Simulation summary

Within PBEsol, the (110) surface plane of rocksalt ZrN (space group Fm-3m) (d_slab = 6.5 Å) (remark: doubtful: it includes the strain energy of another functional's geometry) is found to have a surface energy per unit area of 3.06 J/m2.
Within MACE-MPA-0 (machine-learned potential), the (100) surface plane of In3Ga2As4Sb (space group Imm2) (d_slab = 6.4 Å) is found to have a surface energy per unit area of 0.46 J/m2.
The (001) surface plane of TaNi3 (space group Pmmn) (d_slab = 9.1 Å) was studied in PBEsol (remark: doubtful: it includes the strain energy of another functional's geometry), where its surface energy per unit area equals 2.95 J/m2.
The (010) surface plane of InGa5As6 (space group Cm) (d_slab = 18.2 Å) was studied in LDA (remark: doubtful: it includes the strain energy of another functional's geometry), where its surface energy per unit area equals 0.79 J/m2.